Computed values

- La3Ni3Ge2 (space group Cmcm, no. 63), (110) surface plane, 7.8 Å film: DFT (LDA) (remark: doubtful: it includes the strain energy of another functional's geometry) specific surface energy 1.2 J/m2
- Y2Au (space group Pnma, no. 62), (010) surface plane, 14.7 Å film: r2SCAN+D3(BJ) specific surface energy 1.4 J/m2
- ordered AgTe0.5SSe0.5 (space group Cmc2_1, no. 36), (010) surface plane, 8.4 Å film: DFT-PBEsol calculated electronic band gap 1.0 eV
- TaNb2CrN2 (space group P4/nmm, no. 129): MACE-MPA-0 (machine-learned potential) VRH shear modulus G 103.3 GPa, Young's modulus (Voigt–Reuss–Hill average) 277.0 GPa, C11 404.2 GPa, C12 253.5 GPa, C13 204.6 GPa, C33 476.6 GPa